Calculations on CaFe2O4-type strontium yttrium oxide with r2SCAN+rVV10, without spin-orbit coupling, over all directions yield a conduction-band effective mass of 0.81 m_0.

Calculations on zinc-blende ZnS with GLLB-SC yield an electronic band gap (DFT, GLLB-SC) of 3.72 eV. Measurements on it find a band gap of 3.54 eV (zincblende, 300 K, direct).

Calculations on Ca3LaIn4 (space group R-3m) with anisotropic Eliashberg theory in PBEsol yield a superconducting transition temperature from anisotropic Eliashberg theory of 0.6 K.

Calculations on Ba3Fe2TeO9 (space group P63/mmc) with r2SCAN+U yield a calculated energy band gap of 2.0 eV.

With r²SCAN, we obtain for ScHfGaGe3 (space group Amm2) a volume of 18 Å^3/atom.

With r²SCAN, we obtain for NaZn2InTe4 (space group I-4) (temperature: 300) a lattice thermal conductivity along the most conductive direction at 300 K (BTE, r2SCAN) of 2.50 W/(m·K), a direction-averaged phonon thermal conductivity of the isotopically pure crystal at 300 K from the Boltzmann transport equation with r2SCAN of 2.38 W/(m·K), a four-phonon contribution to the total scattering rate of heat-carrying phonons at 300 K (BTE, r2SCAN) of 19.1 %, a phonon MFP at 50% of cumulative κL at 300 K from the Boltzmann transport equation with r2SCAN of 53.7 nm, a r2SCAN-BTE κl ∥ a at 300 K of 2.50 W/(m·K) and a κL along b at 300 K (r2SCAN, phonon BTE) of 2.50 W/(m·K).

With r2SCAN+U, we obtain for BiMn2O2(PO4) (space group Pnma) a largest site-resolved magnetic moment of 4.17 μB, a spontaneous magnetization of 0.00 T and an energy gain of the FM state over the most stable alternative spin configuration of -15 meV per magnetic atom.

With HSE, we obtain for CuMgP2O7 (space group P-1) (remark: without scattering by spins) a BTE-calculated a-axis lattice thermal conductivity κL at T = 300 K at the HSE06 level of 4.32 W/(m·K), a lattice thermal conductivity along the b axis at 300 K from the Boltzmann transport equation with HSE06 of 4.72 W/(m·K), a component of the lattice thermal conductivity tensor along c at 300 K (DFT-HSE06, BTE) of 3.30 W/(m·K), an average isotopically pure lattice thermal conductivity at 300 K (BTE, HSE06) of 4.23 W/(m·K) and a phonon thermal conductivity in the direction of highest conductivity at 300 K from HSE06 Boltzmann transport calculations of 5.57 W/(m·K).

Calculations on ordered ZnSe0.25S0.75 (space group R3m) with HSE yield a calculated energy band gap of 2.7 eV.

Calculations on Sr2Ir2Ge (space group Immm) with r²SCAN yield an E_form of -0.5 eV per atom.

Calculations on LaCuO3 (space group R-3c) with r²SCAN yield a logarithmic moment ω_log of the Eliashberg spectral function at the r2SCAN level of 31.1 meV, a London magnetic penetration depth of the defect-free crystal from r2SCAN of 56 nm, a clean-limit coherence length (r2SCAN) of 988 nm, a λep⟨(ħω)²⟩ with the r²SCAN functional of 673 meV² and a thermodynamic critical field μ₀H_c(T = 0 K) of 5 mT.

Calculations on Lu2O2(O2) (space group C2/m) with DD-RSH-CAM with spin-orbit coupling yield a calculated DD-RSH-CAM Eg(min. direct) − Eg(fundamental) of 0.15 eV.